First-principles data

rhombohedral W3NbS8 (R-3m) by rVV10 => E_f -0.76 eV per atom
YZrIn2 (Fm-3m) by r²SCAN+D3(BJ)-ATM => E_f -0.40 eV per atom
In2AlGaP2Sb2 (Cm) by PBEsol => lowest zone-center optical phonon frequency (negative if imaginary) 38.19 1/cm
orthorhombic CsNO3 (Pmmn) by r²SCAN0 => calculated minimum direct band gap 6.343 eV
HgIn4As4Se (R3m) by PET-MAD-S 1.6 (machine-learned potential) => B_0 54 GPa
monoclinic ordered Sn0.4Si0.1Ge0.5 (Cm) by HSE06 => E_f 0.07 eV per atom
tetragonal GaMg2CsSe4 (I-42m) by HSE06 => E_f -1.11 eV per atom
trigonal ZrHfO (P3m1), +3.6% shear deformation between [0001] and [1-100] by MACE-MPA-0 (machine-learned potential) => E_strain 4.762 meV/atom, shear stress 2.631 GPa
tetragonal ordered Cs0.5Rb0.5NaS (P4mm) by r²SCAN+D3(BJ) => atomic volume 28.3 Å3/atom
monoclinic Sn3SeS2 (C2/m) by N12 => max. Γ phonon freq. (computed cell) 194.2 1/cm
monoclinic CdCu2SiS2Te2 (C2) by r²SCAN (remark: without LO-TO splitting) => ω_max(Γ) 464 1/cm
orthorhombic CaN6 (Fddd) by LDA => E_f -0.63 eV per atom; vs measured: formation enthalpy 3.5 kcal/mol (298 K)
monoclinic InAl2GaAsBi3 (Pm) by PBEsol (remark: without LO-TO splitting) => ω_max(Γ) 303 1/cm
rhombohedral SnPb3S4 (R-3m), (0001) plane strained biaxially by -1.2% by HISS => calculated E_g 0.43 eV
monoclinic GaPrSe2 (Pm) by r²SCAN => E_f -1.62 eV per atom
rhombohedral Al2In5As5P2 (R3m) by r²SCAN => effective mass of electrons 0.06 m₀